Calculated properties

compound  symmetry  case  theory  remark  result
TaNb3Ga2B2  Cm  -  DFT-r2SCAN  -  D_calc 8.544 g/cm³; average nearest-neighbor distance 2.379 Å; lattice parameter a 13.90 Å; b lattice parameter 3.179 Å; unit-cell parameter c 5.509 Å; interaxial angle β in the conventional cell 97.62 deg
Bi2Au3KRb2  R-3m, No. 166  P = 3 GPa  DFT-PBEsol  -  calculated min. direct gap 0.601 eV
Na2LiSb  P63/mmc  -  DFT-r2SCAN  -  conduction-band effective mass 0.16 m_0
Cu2NiSiS3Te  Cm  -  optB86b-vdW  -  electronic density of states near the Fermi level (within about 0.2 eV) 0.636 states/eV per atom; spin polarization P close to the Fermi level -15.55 %; maximum spin magnetic moment on a single atom 0.826 Bohr magnetons
ZnSr2O2Br2  C2/m, No. 12  -  DD-r2SCANH  -  calculated min. direct gap 6.529 eV
SrAs2  P21/m, No. 11  -  DFT-PBEsol  -  formation energy from the elements -0.76 eV per atom
K2CaIBr3  Cm  -  SevenNet-l3i5+D3(BJ) (machine-learned potential)  -  bulk modulus 18 GPa
NiCu2Mo  P4/mmm, No. 123  lattice parameters set to MoRu2Ni values  DFT-PBEsol  -  total magnetic moment per atom 0.67 μB per atom
Pb2CrSbO6  C2/m  -  DFT-PBEsol  -  calculated band gap 0.27 eV
Ru2Ni2Sr2Si3Ge  C2, No. 5  -  DFT-PBEsol  -  electronic density of states near the Fermi level (within about 0.2 eV) 0.395 states/eV per atom
In7As2Sb5  R3m, No. 160  -  DFT-PBEsol  -  elastic stiffness constant C44 18.99 GPa; Hill-averaged Poisson ratio 0.301; empirically predicted hardness HV 3.143 GPa; isotropic aggregate VP 3.597 km/s; speed of sound (shear waves, polycrystal) 1.919 km/s; θD^el 199.4 K
ScKTeSe  P1, No. 1  -  DFT-PBEsol  -  hole effective mass (harmonic mean over directions) 0.329 m_0; GH 22.61 GPa; isotropic Young's modulus in the Voigt–Reuss–Hill (VRH) scheme 56.28 GPa; highest Γ-point phonon frequency of the simulation cell 256.7 1/cm; mixing enthalpy with respect to R-3m KScSe2 and R-3m KScTe2 16.36 meV/atom; Hill-averaged Poisson ratio 0.244
LuLaSbTe  R3m, No. 160  -  r2SCAN+SOC  -  electronic density of states near the Fermi level (within about 0.2 eV) 0.409 states/eV per atom; ⟨vF⟩ 6.326 10⁵ m/s
In2ZnSiN4  I-42m, No. 121  -  r2SCAN+D3(BJ)  without LO-TO splitting  highest Γ-point phonon frequency 790 1/cm
RhKCs2H6  Fm-3m, No. 225  -  DFT-r2SCAN  without LO-TO splitting  highest Γ-point phonon frequency 1835 1/cm
TiGe3C4  P3m1  -  DFT (LDA)  -  formation energy from the elements 0.31 eV per atom